Crystal & Symmetry & Theory & Plasma energy [eV] & Fermi velocity v$_F$ (rms) [×10⁵ m/s] & Interconnect figure of merit ρλ [×10⁻¹⁶ Ω m²] & Smallest principal plasma frequency [eV] & Largest intraband plasma frequency [eV] & Resistivity–mean free path product along the best axis [×10⁻¹⁶ Ω m²] \\
\hline
SrLa$_2$Ag$_2$Al$_7$ & R$\bar{3}$m & r2SCAN meta-GGA & 3.97 & 5.43 & 18.0 & 3.45 & 4.20 & 15.4 \\
CaAu$_2$Al$_4$ & Pnma & r2SCAN meta-GGA & 4.24 & 6.72 & 19.5 & 2.18 & 5.97 & 10.2 \\
RuSbP & P2$_1$/c & r2SCAN meta-GGA & 2.74 & 3.24 & 22.7 & 2.48 & 2.87 & 20.2 \\
YMg$_2$Ga & P4/mmm & r2SCAN meta-GGA & 4.90 & 6.84 & 14.8 & 4.16 & 5.24 & 13.1 \\